First-principles data

Cu2HgSiSe2S2 (space group C2) by DFT-r2SCAN → formation energy -0.4 eV atom⁻¹
K3Cr11S18 (space group C2/m) by DFT-r2SCAN → maximum local moment m_max 2.76 Bohr magnetons, saturation magnetic polarisation J_s 0.00 T, energy of the lowest non-ferromagnetic order relative to the ferromagnetic state -19 meV per magnetic atom
Th3Pd2Si4 (space group C2/m) by DFT-r2SCAN → magnetic moment 0.0 μ_B/atom
dicobalt carbide (space group Pnnm) by DFT-r2SCAN → magnetic moment 0.0 μ_B/atom
211 MAX phase Ta2AlC by DFT-r2SCAN → ω_log (r2SCAN) 22.1 meV, electron–phonon coupling constant times mean square phonon energy in r2SCAN 433 meV²
MnCo4Ge6 (space group I-42m) by DFT-r2SCAN (remark: the magnetic order is undecided) → magnetic moment 0.5 μ_B/atom
Ge3SbTe6 (space group P21/m) by r²SCAN+D4 → mean atomic volume 31 A^3/atom
KSrBr3 (space group R-3) by r²SCAN+rVV10 → formation energy -2.2 eV atom⁻¹